Calculated properties

With HSE06 (Psi4), we obtain for the insertion of SiH(NH$_2$) into the H$_3$C–SiH$_3$ bond an insertion barrier of 96.07 kJ/mol, a reaction energy of -153.72 kJ/mol and a singlet-triplet gap of the attacker of 147.60 kJ/mol.
With CCSD(T) at the basis limit, we obtain for the insertion of GeH2 into H3Si-SiH3 an insertion barrier of 13.25 kJ/mol, a reaction energy of -182.39 kJ/mol and a singlet-triplet gap of the attacker of 112.28 kJ/mol.
Calculations on the insertion of CHCl into the H$_3$Si–SiH$_2$OH bond with OrbMol (a learned potential, on PBE0 structures) yield an insertion barrier of -24.27 kJ/mol, a reaction energy of -408.89 kJ/mol and a singlet-triplet gap of the attacker of 23.38 kJ/mol.
Calculations on the insertion of AlCl into the H$_3$Sn–SnH$_3$ bond with OrbMol (a learned potential, on PBE0 structures) yield an insertion barrier of 55.25 kJ/mol, a reaction energy of -13.71 kJ/mol and a singlet-triplet gap of the attacker of 100.79 kJ/mol.
With OrbMol (a learned potential, on PBE0 structures), we obtain for the insertion of CCl$_2$ into the H$_3$Si–SiH$_3$ bond an insertion barrier of 13.59 kJ/mol, a reaction energy of -310.43 kJ/mol and a singlet-triplet gap of the attacker of 85.03 kJ/mol.
With OrbMol (a learned potential, on PBE0 structures), we obtain for H$_3$Ge–Cl bond insertion by SiHCl an insertion barrier of -0.74 kJ/mol and a reaction energy of -213.84 kJ/mol.
With CCSD(T) at the basis limit, we obtain for the insertion of Al(SH) into H3Si-SnH3 an insertion barrier of 66.55 kJ/mol, a reaction energy of -109.09 kJ/mol and a singlet-triplet gap of the attacker of 232.27 kJ/mol.
With OrbMol (a learned potential, on PBE0 structures), we obtain for the insertion of SiH$_2$ into the H$_3$C–SiH$_3$ bond an insertion barrier of 36.41 kJ/mol, a reaction energy of -213.19 kJ/mol and a singlet-triplet gap of the attacker of 95.86 kJ/mol.
Calculations on the insertion of GeH(NH$_2$) into the H$_3$C–SiH$_3$ bond with OrbMol (a learned potential, on PBE0 structures) yield an insertion barrier of 132.73 kJ/mol, a reaction energy of -73.41 kJ/mol and a singlet-triplet gap of the attacker of 181.42 kJ/mol.
Calculations on the insertion of Si(OH)2 into H3Si-SiH3 with r2SCAN (PySCF) yield an insertion barrier of 90.90 kJ/mol, a reaction energy of -116.11 kJ/mol and a singlet-triplet gap of the attacker of 236.98 kJ/mol.
Calculations on the insertion of SiHF into the H$_3$Si–SiH$_2$OH bond with CCSD(T) at the basis limit yield an insertion barrier of 9.23 kJ/mol, a reaction energy of -179.27 kJ/mol and a singlet-triplet gap of the attacker of 167.30 kJ/mol.
With CCSD(T) (PySCF, jul-cc-pV(D+d)Z), we obtain for the insertion of AlF into H3Sn-SnH3 an insertion barrier of 104.69 kJ/mol, a reaction energy of -47.75 kJ/mol and a singlet-triplet gap of the attacker of 317.12 kJ/mol.
Calculations on the insertion of SiCl(SiH3) into H3Si-SiH3 with OrbMol (a learned potential, on PBE0 structures) yield an insertion barrier of 19.07 kJ/mol, a reaction energy of -190.56 kJ/mol and a singlet-triplet gap of the attacker of 107.79 kJ/mol.
With OrbMol (a learned potential, on PBE0 structures), we obtain for the insertion of Al(NH$_2$) into the H$_3$Si–SiH$_3$ bond an insertion barrier of 129.06 kJ/mol, a reaction energy of -84.72 kJ/mol and a singlet-triplet gap of the attacker of 130.87 kJ/mol.
With MP2 (Psi4), we obtain for the insertion of Al(PH$_2$) into the H$_3$C–SiH$_3$ bond an insertion barrier of 128.96 kJ/mol, a reaction energy of -110.11 kJ/mol and a singlet-triplet gap of the attacker of 168.31 kJ/mol.
Calculations on the insertion of Al(CH3) into H3Si-SiH2Cl with ωB97M-V (Psi4, def2-TZVPD) yield an insertion barrier of 70.81 kJ/mol, a reaction energy of -102.52 kJ/mol and a singlet-triplet gap of the attacker of 223.58 kJ/mol.
With HSE06 (PySCF), we obtain for the insertion of BCl into the H$_3$Ge–GeH$_3$ bond an insertion barrier of 66.24 kJ/mol, a reaction energy of -223.57 kJ/mol and a singlet-triplet gap of the attacker of 203.46 kJ/mol.
With OrbMol (a learned potential, on PBE0 structures), we obtain for the insertion of CHCl into the H$_3$Si–SiH$_3$ bond an insertion barrier of 1.37 kJ/mol, a reaction energy of -387.79 kJ/mol and a singlet-triplet gap of the attacker of 23.38 kJ/mol.
Calculations on the insertion of AlBr into the H$_3$C–SiH$_3$ bond with ωB97M-V (Psi4) yield an insertion barrier of 185.07 kJ/mol, a reaction energy of -54.50 kJ/mol and a singlet-triplet gap of the attacker of 308.42 kJ/mol.
With CCSD(T) at the basis limit, we obtain for the insertion of CCl(SH) into the H$_3$C–GeH$_3$ bond an insertion barrier of 93.56 kJ/mol, a reaction energy of -250.43 kJ/mol and a singlet-triplet gap of the attacker of 101.82 kJ/mol.
Calculations on the insertion of CHF into the H$_3$C–SiH$_2$CH$_3$ bond with CCSD(T) at the basis limit yield an insertion barrier of 20.42 kJ/mol, a reaction energy of -327.58 kJ/mol and a singlet-triplet gap of the attacker of 66.52 kJ/mol.
Calculations on the insertion of Al(OH) into the H$_3$Si–SnH$_3$ bond with OrbMol (a learned potential, on PBE0 structures) yield an insertion barrier of 104.52 kJ/mol and a reaction energy of -11.95 kJ/mol.
With CCSD(T) (PySCF, jul-cc-pV(D+d)Z), we obtain for the insertion of Al(CH$_3$) into the H$_3$C–SiH$_2$SiH$_3$ bond an insertion barrier of 152.59 kJ/mol, a reaction energy of -107.03 kJ/mol and a singlet-triplet gap of the attacker of 198.09 kJ/mol.
Calculations on the insertion of Al(SiH$_3$) into the H$_3$Si–SiH$_3$ bond with MP2 (Psi4) yield an insertion barrier of 21.72 kJ/mol, a reaction energy of -130.35 kJ/mol and a singlet-triplet gap of the attacker of 126.51 kJ/mol.